Calculated properties

compound, case, theory, Δz of Cl from the topmost clean-surface atoms (positive outward) [Å], distance between Cl and the closest Si atom [Å], Cl Bader charge [e]
atomic Cl on the Si-terminated PtSi(011) surface, "axes b < a < c, 1.3 Cl atoms/nm², most stable site", rev-vdW-DF2, 1.93, 2.07, -0.70